1. (110) monoclinic RbSnCl₂I surface in P2₁/m, 9.2 Å film: DFT (PBEsol) ionization potential 6.03 eV
2. CuGaGe in F-43m, (110) surface, 8.2 Å film: HSE06 hybrid DFT work function 4.50 eV
3. tetragonal CrAl₂ in I4₁/amd: DFT (PBEsol) lowest optical phonon at the zone centre (negative if imaginary) 129.5 cm⁻¹
4. (110) cubic SnAu surface in Pm3̄m, 7.4 Å film: HSE06 hybrid DFT density of states within about 0.2 eV of the Fermi level 0.286 states/eV per atom
5. (110) tetragonal TiNb₂CN₂ surface in I4/mmm, 4.3 Å film: HSE06 hybrid DFT calculated band gap 0.00 eV
6. (112̄0) rhombohedral ordered Cd₀.₆Hg₀.₄Se surface in R3m, 4.3 Å film: HSE06 hybrid DFT ionization potential 6.06 eV
7. (010) orthorhombic In₄GaP₄Sb surface in Imm2, 4.2 Å film: HISS+SOC (remark: doubtful: it includes the strain energy of another functional's geometry) surface energy 0.54 J/m2
8. tetragonal Sr₄Mg₃Al in P4/mmm, neutral antisite Sr on the Mg sublattice (Sr_Mg) (8-fold site), 32-atom cell: r2SCAN meta-GGA density of states within about 0.4 eV of the Fermi level 0.761 states/eV per atom
9. tetragonal ScZn₂Ga₂ in I4/mmm: OFR2 density of states within about 0.2 eV of the Fermi level 0.226 states/eV per atom
10. Sn₃Te₂S₄, 2D sheet: MACE-MPA-0 (machine-learned potential) highest zone-centre vibration of the computed cell 268.7 cm⁻¹
11. rhombohedral SrAu₃ in R3̄m: PET-OMat-S (machine-learned potential) volume 24.7 Å³/atom
12. Zr4C3P in R-3m, neutral Zr vacancy (3-fold site), 32-atom cell, from the pure elements: HSE06 hybrid DFT (remark: doubtful: it includes the strain energy of another functional's geometry) formation energy 7.38 eV
13. (110) tetragonal ordered Zr₀.₅Ti₀.₅O₂ surface in I4₁md, 7.1 Å film: r²SCAN+rVV10 ionization potential 7.77 eV
14. (001) orthorhombic YIrGa surface in Pnma, 11.5 Å film: DFT (PBEsol) calculated band gap 0.00 eV
15. Ta3W3Al2 in R32: r2SCAN meta-GGA volume 16.3 Å³/atom
16. monoclinic Pb₇S₅Se₂ in C2/m, substitutional Sn impurity at the Pb site (Sn_Pb) (site 1 of 4), 1 in 21: HSE06 hybrid DFT (remark: doubtful: it includes the strain energy of another functional's geometry) substitution energy 0.48 eV